Computed values

Formula & Symmetry & Theory & Remark & Formation enthalpy [eV atom⁻¹] \\
\hline
C$_6$H$_{22}$Cl$_4$N$_2$Sn & #2 & mBEEF & doubtful: it includes the strain energy of another functional's geometry & -0.38 \\
AgCu$_2$Sn$_5$ & #8 & PET-OMat-S (machine-learned potential) & doubtful: it relaxed to a cell whose proportions differ from the given one's by over 8% & 0.07 \\
Sr$_4$Sb$_2$S & #139 & vdW-DF2 & - & -1.38 \\
Hf2TaTe6 & C2/m & AM05 & doubtful: it includes the strain energy of another functional's geometry & -0.61 \\
TiZr2Ru4Ge2Si2 & Immm & BLYP & doubtful: it includes the strain energy of another functional's geometry & -0.49 \\
Ta5WCo6 & Immm & PBEsol & - & -0.16 \\
BaLa$_2$Nb$_2$O$_9$ & #139 & vdW-DF & doubtful: it includes the strain energy of another functional's geometry & -3.39 \\
Sb$_2$InSn & #123 & r2SCAN+D3(BJ) & - & -0.03 \\
TiNiCo2 & P4/mmm & AM05 & doubtful: it includes the strain energy of another functional's geometry & -0.33 \\
Ag2InGaGeO6 & C2 & MACE-MPA-0 (machine-learned potential) & - & -1.37 \\
SrOsF6 & R-3m & PBEsol & - & -2.47 \\
Mo$_3$Pd & #223 & HSE06 & - & 0.14 \\